Calculated properties

ZrAl2BaO6 in #164 was studied in r2SCAN, where its mean atomic volume equals 12.8 Å^3/atom.

PbIn2GeTe2 in #8 (+2% (001) biaxial strain) was studied in LDA, where its mean atomic volume equals 34.2 Å^3/atom.

Al2RhRu2Ti in #65 was studied in HSE06, where its mean atomic volume equals 13.5 Å^3/atom.

SrRhGe3 in I4mm (at 7.5 GPa) was studied in PBEsol, where its mean atomic volume equals 18.4 Å^3/atom.

Within r2SCAN, VNiF6 in #148 (remark: not the ground state) is found to have a mean atomic volume of 11.9 Å^3/atom.

Within HSE06, PdTiGeSi in #31 is found to have a mean atomic volume of 15.9 Å^3/atom.

Within PBEsol, BiLi2CsBr6 in #148 (+0.5% (10-10) biaxial strain) is found to have a mean atomic volume of 36.0 Å^3/atom.

Within SOGGA, CuPtLa2Ge2 in #187 is found to have a mean atomic volume of 21.6 Å^3/atom.